First-principles data

N in an interstitial position (N_i) in orthorhombic Mo2C in Pbcn (N on the C site with the host atom pushed off it, p(NH3) = p(H2) = 1 bar, assuming no compound formation) was studied in RPBE on rescaled r2SCAN geometries (remark: not checked against measurements; the lowest interstitial has a host atom off its site, which may take a high barrier to reach; in the undisturbed crystal it would dissolve less, bind to vacancies more strongly and perhaps move faster), where its log₁₀ solubility of N (N/host atomic ratio) at 100 °C equals -20.6, its log₁₀ solubility of N (N/host atomic ratio) at 400 °C equals -10.9 and its log₁₀ solubility of N (N/host atomic ratio) at 800 °C equals -6.2.

a single Ir adatom at an A step (with a square microfacet) of Al(111) was studied in r2SCAN+rVV10 (remark: this method missed its lab check on barriers; the adatom is metastable, as it's lower once it enters or rearranges the surface; it may sink or react before it hops), where its upper-terrace diffusion barrier (hopping) equals 0.230 eV and its activation energy for adatom hopping along the foot of the step equals 0.959 eV.

Within r2SCAN+rVV10, the band of the bend of OH bonded to Si (mixed with the motion of the slab's own bonds; the higher in wavenumber of 2 such; one mode per cell) on dehydrated surface of amorphous SiO2 with strained, exposed silicon sites and free OH groups at 1.4 nm⁻² (cell covering 1.5 square nanometres) (remark: such values missed their lab check in r2SCAN+rVV10; one small patch, and a learned potential made the glass) is found to have a harmonic wavenumber of 870 cm-1.

Within G0W0@ωB97X-D3(BJ)//ωB97X-D3(BJ), gaseous IrHF3 (name: trifluorohydridoiridium) (remark: not checked against measurements) is found to have a binding energy of occupied level 1, counted from the highest, with levels of like energy grouped of 11.0 eV, a binding energy of occupied level 2, counted from the highest, with levels of like energy grouped of 11.4 eV, a binding energy of occupied level 3, counted from the highest, with levels of like energy grouped of 11.9 eV, a binding energy of occupied level 4, counted from the highest, with levels of like energy grouped of 14.3 eV, a binding energy of occupied level 5, counted from the highest, with levels of like energy grouped of 15.0 eV and a binding energy of occupied level 6, counted from the highest, with levels of like energy grouped of 15.3 eV.

An O atom (of a hydroxyl; neighbours Zn at 1.97 Å (which has 4 O), Zn at 2.06 Å (3 O), Zn at 2.36 Å (5 O); H at 0.984 Å; 0.98 Å from the defect) at interstitial H (charge -1; as a hydroxyl; nearest metals Zn at 2.5 Å, Zn at 2.6 Å, Zn at 2.7 Å, Zn at 2.8 Å and Zn at 2.9 Å) in amorphous Ga-Zn oxide (Ga:Zn = 1:5) was studied in LAK on r2SCAN geometries (remark: such values missed their lab check; a learned potential made the glass; metals trap two of the electrons, and in HSE06 such forms are almost never as stable as charge +1; includes a lasting rearrangement of the glass), where its oxygen-17 quadrupolar coupling C_Q equals -5.81 MHz and its electric field gradient asymmetry parameter equals 0.48.

Within TASK, missing N atom near the interface of a Si3N4 film on GaN(1-100) (4.1 Å from interface 2 in a-Si3N4, coordinated by 3 Si) (remark: one site in one model; shallow levels aren't counted) is found to have a sole stable charge state within the GaN band gap of 1 e.

CH3CCHCCH* on Al-terminated Ni2Al3(10-11) was studied in RPBE//rev-vdW-DF2 (remark: the same calculation in rev-vdW-DF2 missed its lab check), where its formation energy (reference species: CH4(g), H2(g)) equals 5.97 eV.

gaseous SnH3Br (name: bromotrihydridotin) was studied in G0W0@ωB97X-D3(BJ)//ωB97X-D3(BJ), where its binding energy of occupied level 1, counted from the highest, with levels of like energy grouped equals 10.6 eV.

Within HISS, Ge on Si's site next to Se on Si's site in diamond cubic Si in Fd-3m (net spin 0 μB at charge +2 and 1 μB at charge +1) is found to have a configuration coordinate displacement ΔQ for the +2/+1 transition of 0.68 amu^½ Å and a max. atomic displacement, +2/+1 of 0.06 Å.

Ar in an interstitial position (Ar_i) in tetragonal RuO2 in P42/mnm (in equilibrium with argon at 1 bar, assuming no compound precipitates) was studied in r²SCAN (remark: not checked against measurements; run without spin, though r2SCAN would give the crystal moments; the small cell strains the interstitial, raising its energy), where its log₁₀ solubility of Ar (Ar/host atomic ratio) at 100 °C equals -124.5, its log₁₀ solubility of Ar (Ar/host atomic ratio) at 400 °C equals -72.1 and its log₁₀ solubility of Ar (Ar/host atomic ratio) at 800 °C equals -47.8.

the S-decorated V_O near the interface between amorphous Al2O3 and the (-201) face of β-Ga2O3 (1.1 Å from interface 1 on the β-Ga2O3 side) was studied in TASK (remark: one site in one model; shallow levels aren't counted), where its thermodynamically stable charge state with Fermi level at the valence band edge of β-Ga2O3 equals 2 e and its stable charge with the Fermi level at the CBM of β-Ga2O3 equals 0.00 e.

Within LAK on r2SCAN geometries, InGaZnO4 (R3m) with Ti on 4% of the In sites (4.9×10²⁰ cm⁻³) (crystal with Ga and Zn in separate layers, periodic array of neutral dopants, at the undoped r2SCAN lattice, no spin-orbit coupling) (remark: the same calculation in HSE06 missed its lab check) is found to have a calculated band gap change of the undoped host at the same electron concentration in a jellium background of 0.006 eV, an absorption-edge upshift ΔE (undoped host + jellium, same electron concentration n) of 0.773 eV, an electron optical mass in the jellium-doped pure host at equal carrier density of 0.359 m₀ and an unscreened plasma frequency of the undoped host with the same number of electrons in a jellium background of 1.37 eV.

Within r2SCAN with semicore states, an In atom (bonded to 5 O at 2.06 to 2.17 Å) in amorphous In-Zn oxide (In:Zn = 5:1) (defect-free, quenched sample 3) (remark: such values missed their lab check, which had only other elements; a learned potential made the glass) is found to have a ¹¹⁵In NQCC (C_Q) of 266 MHz.

Within G0W0@ωB97X-D3(BJ)//ωB97X-D3(BJ), gaseous Cr(acac) (name: (acetylacetonato)chromium) (remark: not checked against measurements) is found to have a binding energy of occupied level 7, counted from the highest, with levels of like energy grouped of 10.3 eV, a binding energy of occupied level 8, counted from the highest, with levels of like energy grouped of 10.7 eV, a binding energy of occupied level 9, counted from the highest, with levels of like energy grouped of 12.2 eV, a binding energy of occupied level 10, counted from the highest, with levels of like energy grouped of 12.8 eV, a binding energy of occupied level 11, counted from the highest, with levels of like energy grouped of 13.5 eV and a binding energy of occupied level 12, counted from the highest, with levels of like energy grouped of 13.5 eV.

Within r2SCAN on HSE06 geometries, Sc replacing Si adjacent to a C vacancy defect (Sc_Si–Vac_C) in 4H-SiC (4H polytype, charge -2, spin 1/2, on the hexagonal site of C and the quasi-cubic site of Si, about Cs symmetry, nucleus: Si with 3 C at 1.90 to 1.95 Å, 2.73 Å from the atom with the most spin, mean of 2 alike) (remark: the isotropic part lacks core polarization) is found to have an isotropic HFCC of ²⁹Si of -285 MHz and a ²⁹Si dipolar hyperfine coupling T (A∥ = a_iso + 2T) of -26.0 MHz.

the decomposition of surface-bound AlCl2 to surface-bound AlCl and chlorine adatom on Rh(100) was studied in r2SCAN+rVV10//rev-vdW-DF2 (remark: this method puts whole depositions too far uphill), where its ΔE_rxn (species adsorbed separately) equals -0.76 eV.